tetragonal lanthanum palladium copper arsenide (La$_{2}$Pd$_{3}$CuAs$_{4}$) (P$\bar{4}$m2, no. 115)
functional: r2SCAN meta-GGA
interband ε2 (3 eV): 13
interband ε2 (5 eV): 7.9

orthorhombic strontium silver germanide (Sr$_{3}$Ag$_{4}$Ge$_{4}$) (Immm, no. 71)
functional: r2SCAN meta-GGA
elastic constant (C44): 32.4 GPa
elastic constant (C55): 24.0 GPa
elastic constant (C66): 25.9 GPa

rhombohedral intermetallic Mg$_{16}$MnAl$_{12}$ (R3m, no. 160)
functional: r2SCAN meta-GGA
nearest neighbours (Al–Al): 2.65 Å
nearest neighbours (Mg–Al): 2.87 Å
nearest neighbours (Mg–Mn): 2.87 Å
nearest neighbours (Mg–Mg): 3.00 Å

triclinic C$_{9}$H$_{9}$ClN$_{4}$O (P$\bar{1}$, no. 2)
functional: r2SCAN+rVV10
calculated band gap: 3.63 eV